Simulation summary

r²SCAN+U run on Cs4BiCu6SbF22 in Pm finished: calculated direct gap Eg^dir = 2.08 eV
r²SCAN run on AuScO in P-1 finished: volume per atom = 14.8 A^3/atom